Simulation summary

Within r2SCAN+rVV10, the band of the Ge-H stretch of GeH bonded to three Ge (3 modes per cell) at the reacting site before the step O-H* + HfCl4 → O-HfCl3* + HCl on dimerized Ge(100)-(2×1) slab with one Ge–OH and one Ge–H bond per dimer (all Ge–OH on the same side of the row) (supercell cross-section 1.3 nm²) is found to have a harmonic wavenumber (intensity-weighted mean) of 2072 cm-1, an anharmonic wavenumber (Morse estimate) of 1991 cm-1 and a harmonic wavenumber with D in place of H of 1475 cm-1.
Within r2SCAN+rVV10, the band of the Si-H stretch of SiH bonded to Ge and two Si (one mode per cell) at the reacting site after the step GeH3* → GeH* + H2(g) (at two bonded surface atoms (Ge-GeH3 and Ge-H)) on otherwise hydrogen-terminated Si(110) surface (supercell cross-section 1.3 nm²) (remark: the product may have lower forms) is found to have a harmonic wavenumber of 2171 cm-1, an anharmonic wavenumber (Morse estimate) of 2091 cm-1 and a harmonic wavenumber with D in place of H of 1561 cm-1.
A defect pair of an yttrium-for-hafnium substitution and an interstitial hydrogen atom in baddeleyite-type HfO<sub>2</sub> (charge 0, C1 symmetry, local vibrational mode: the 2nd highest of 2, a bend or wag of H across its bond to O) was studied in PBEsol at r2SCAN's lattice, where its harmonic wavenumber equals 880 cm-1.
The band of the symmetric C-H stretch of CH3 bonded to O (2 modes per cell) at the reacting site after the step O-H* + Si(nPr)(OMe)3 → O-Si(nPr)(OMe)2* + MeOH on OH-terminated amorphous SiO<sub>2</sub> (4.1 OH nm⁻²) (supercell cross-section 1.5 nm²) was studied in r2SCAN+rVV10 (remark: such values missed their lab check in r2SCAN+rVV10; one small patch, and a learned potential made the glass; the product may have lower forms), where its harmonic wavenumber (intensity-weighted mean) equals 3010 cm-1, its anharmonic wavenumber (Morse estimate) equals 2880 cm-1 and its harmonic wavenumber with D in place of H equals 2156 cm-1.